Simulation summary

When titanium germanide (TiGe) (space group F-43m, no. 216) is calculated with PBE (remark: without LO-TO splitting), the top zone-centre optical mode is 243 1/cm.
When barium hafnium rhenium oxide (Ba2HfReO6) (space group P4/mmm, no. 123) is calculated with SevenNet-l3i5 (machine-learned potential) (remark: without LO-TO splitting), the top zone-centre optical mode is 582 1/cm.